We ran DFT (PBEsol) on a nickel-for-zinc substitution (Ni_Zn) (site 1 of 4) in Zn₉AgIr₂ (P4/mmm) (1/36 substitution) and found that its energy of substitution is -0.3 eV.
We ran r2SCAN-L on U₂PN₂ (P3̄m1) and found that its net magnetization is 0.6 μB/atom.
We ran HSE06 hybrid DFT on the neutral cobalt vacancy (V_Co) (next to 1 Pd and 6 Te) in NiPdCo₂Te₆ (R3) (30-atom simulation cell) and found that its DOS within ~0.4 eV of EF is 0.457 states/eV per atom.
We ran rVV10 on the neutral nitrogen vacancy (V_N) in NiC₂N₂S₂ (C2/m) (42-atom cell, chemical potentials of the pure elements) and found that its E_form is 1.9 eV.